Task: estimate the r2SCAN result for interstitial O at the coincidence interface of C54 TiSi2(001) with N-terminated TiN(111) (one solute atom per 1.38 nm², matched at 7:19 surface cells, rotated by 4.2°, TiN strained by -3.1% and -3.6%, with a the shortest axis and c the longest) (remark: not checked against measurements; an idealized interface, with no sites tried inside the TiN; may depend strongly on the coverage; the fracture surfaces are metastable; the host has moments that may be an artifact; the conductor would break within itself first).
Answer: fracture-surface segregation energy of an interstitial solute relative to bulk TiSi₂, solute on the TiN side (negative if bound) 0.74 eV